H-Si(111) surface with each top Si atom singly terminated, etch step (*Si)SiH2F + HF(g) + H2O(g) → *SiH + H2O(g) + SiH2F2(g) (HF breaking the last Si-Si back bond, with H2O as the proton's relay), 1.15 nm² supercell
functional: r2SCAN+rVV10
remark: this method missed its lab check on barriers
activation barrier (from the adsorbed state): 0.98 eV
transition-state energy (relative to the separated reactants): 0.14 eV
reverse barrier (from the adsorbed products): 1.82 eV

fluorine-covered α-cristobalite SiO2(101) at 4.9 F atoms/nm², etch step (*O)2SiF2 + CHF3(g) → (*O)SiF3 + *OCHF2 (CHF3 breaking the Si-O back bond; once the site has reacted with 1 HF), 1.63 nm² supercell
functional: rev-vdW-DF2//r2SCAN+rVV10
remark: r2SCAN+rVV10 missed its lab check on barriers
activation barrier (from the adsorbed state): 2.56 eV
transition-state energy (relative to the separated reactants): 2.36 eV
reverse barrier: 2.20 eV
overall barrier (largest rise from any state to a later one): 2.56 eV